Simulation summary

* InGaZnO4 in a low-density amorphous state at 5.24 g/cm³, In atom (bonded to 6 O at 2.06 to 2.34 Å), non-defective cell, melt-quench realization 8: LAK on r2SCAN geometries (remark: such values missed their lab check, which had only other elements; a learned potential made the glass) quadrupole coupling C_Q of ¹¹⁵In -211 MHz